r2SCAN+rVV10 gives a short-circuited Mo(110)/Hf0.5Zr0.5O2(001)/Mo(110) capacitor with a polar Pca2_1 film (8 cation planes thick, ordered alloy, bcc Mo strained to fit the film, abrupt single-domain model, polarization counted from cubic fluorite, polarized from bottom to top, with one added O atom in the top electrode, one per 79 Å², neutral cell, planes counted from the interface that the polarization points away from) (remark: not checked against measurements) an energy shift of the bands in cation layer 1 upon defect formation (E_F set to zero) of -0.01 eV, an energy shift of the bands in cation layer 2 upon defect formation (E_F set to zero) of 0.00 eV, an energy shift of the bands in cation layer 3 upon defect formation (E_F set to zero) of 0.01 eV, an energy shift of the bands in cation layer 4 upon defect formation (E_F set to zero) of 0.02 eV, an energy shift of the bands in cation layer 5 upon defect formation (E_F set to zero) of 0.02 eV and an energy shift of the bands in cation layer 6 upon defect formation (E_F set to zero) of 0.01 eV.

r2SCAN+rVV10 gives the short-circuited TiN(111)/wz-Al0.67Sc0.33N(0001)/TiN(111) heterostructure with each electrode terminated by its Ti plane (8 cation planes thick, ordered alloy with zigzag chains of the rarer cation, rock-salt TiN strained to fit the film, abrupt single-domain model, polarized from bottom to top, with one N vacancy in the outermost layer at the bottom interface, one per 55 Å², neutral cell, planes counted from the interface that the polarization points away from) (remark: not checked against measurements; the electrode is strained by up to 5.6%) an energy shift of the bands in cation layer 1 upon defect formation (E_F set to zero) of 0.09 eV, an energy shift of the bands in cation layer 2 upon defect formation (E_F set to zero) of -0.07 eV, an energy shift of the bands in cation layer 3 upon defect formation (E_F set to zero) of -0.08 eV, an energy shift of the bands in cation layer 4 upon defect formation (E_F set to zero) of -0.05 eV, an energy shift of the bands in cation layer 5 upon defect formation (E_F set to zero) of -0.03 eV and an energy shift of the bands in cation layer 6 upon defect formation (E_F set to zero) of -0.02 eV.